Fe5IrCo8 (Amm2); DFT-r2SCAN; mean density of states in a window of roughly ±0.4 eV centred on EF: 0.722 states/eV per atom; spin polarisation near the Fermi level: -59.11 %; largest atomic spin magnetic moment: 3.052 μB; Ir3Co4–Fe3Co4 mixing energy (I4/mmm endmembers as reference): -31.59 meV per atom
TiMo3Se8 (P-6m2, no. 187), As dopant on a Se site (As_Se) (site 2 of 4), 1 in 24; DFT (LDA); mean density of states in a window of roughly ±0.4 eV centred on EF: 0.287 states/eV per atom
TiRh5Zn2 (I4/mmm, no. 139), neutral Ti-on-Zn antisite defect (Ti_Zn), 32-atom cell; DFT-r2SCAN; mean density of states in a window of roughly ±0.4 eV centred on EF: 0.601 states/eV per atom
Sc5Sb3S (P63/mcm), In substituting for Sc (8-fold site), 10% In; DFT-r2SCAN; mean density of states in a window of roughly ±0.4 eV centred on EF: 0.665 states/eV per atom